| Compound | Symmetry | Case | Method | Remark | Result |
|---|---|---|---|---|---|
| Cs2AgCuBr6 | I4/mmm | - | DFT (r2SCAN) | - | formation enthalpy -1.2 eV/atom |
| YZrBi | I4/mmm | - | SevenNet-0 (machine-learned potential) | - | frequency of the lowest Γ-point optical mode (negative values denote imaginary frequencies) 45.75 1/cm |
| Ba2PbF6 | Immm | (100)-oriented surface, 6.4-Å-thick slab | HISS | - | computed band gap 6.6 eV |
| TaNi14Ga | P4/mmm | Mn_Ni center (site 1 of 5), substituted fraction x = 1/28 | DFT-PBEsol | - | energy of substitution -0.6 eV |
| Fe5Co2Pd2Ni | P4/mmm | Mn substituting for Fe (next to 4 Co, 4 Fe and 4 Pd), 20% Mn | DFT (r2SCAN) | - | electronic density of states near the Fermi level (within about 0.4 eV) 0.577 states/eV per atom; spin polarization near the Fermi level -54.10 %; highest spin moment of any atom 3.746 Bohr magnetons |
| wurtzite MgTe | - | Mo_Mg center, substituted fraction x = 1/24 | WC | doubtful: it includes the strain energy of another functional's geometry | energy of substitution 4.9 eV |
| 2H-SnS2 | P-3m1 | Si substituting for Sn, 11.1% Si | r2SCAN+rVV10 | - | unit cell dimension a 3.621 angstrom; unit-cell parameter c 5.961 angstrom; mean dopant-site bond length (CN = 6) 2.365 angstrom; lattice volume change on a per-atom basis -2.224 % |
| NaRhS2 | P-3m1 | (11-20) surface, 10.8 Å film | BEEF-vdW | - | γ_surf 1.0 J/m^2 |
| FeIr3Ga2 | P4/mmm | (101)-oriented surface, 8.5-Å-thick slab | DFT-PBEsol | - | electronic density of states near the Fermi level (within about 0.2 eV) 0.658 states/eV per atom; spin polarization near the Fermi level -25.37 %; highest spin moment of any atom 3.103 Bohr magnetons |
| TiNb3C2P2 | P3m1 | - | v2-sregTM | - | electronic density of states near the Fermi level (within about 0.2 eV) 0.275 states/eV per atom |
| IrCu2 | P-3m1 | (0001)-oriented surface, 6.3-Å-thick slab | r2SCAN-L | - | γ_surf 1.8 J/m^2 |
| Cu3InSe4 | I-42m | (100)-oriented surface, 8.4-Å-thick slab | hybrid DFT (HSE06) | - | work function Φ 5.3 eV |
| Hf2VSnS8 | P2/m | - | r2SCAN+D3(BJ) | doubtful: the gap is so narrow that the bands may be crossed or inverted | computed band gap 0.1 eV |
| MgPd5Ag4 | P4/mmm | (110)-oriented surface, 6.7-Å-thick slab | vdW-DF-C09 | doubtful: the cells may differ in a second way, such as a distortion that only some of them made, so their differences needn't come from the stated change | work function Φ 4.8 eV |
| Cd5B3O9Cl | Cm | V_Cd^0 center (next to 2 Cl and 4 O), 36-atom supercell, referenced to the pure elements | MACE-MPA-0+D3(BJ) (machine-learned potential) | - | formation energy E_f 3.8 eV |
| Na3Ca2BiO6 | Fddd | (001)-oriented surface, 14.9-Å-thick slab | DFT (r2SCAN) | - | E_vac − E_VBM 4.3 eV |